Simulation summary

CdScAsS [R3m, no. 160] | r²SCAN-L | calculated direct gap E_g,dir: 1.969 eV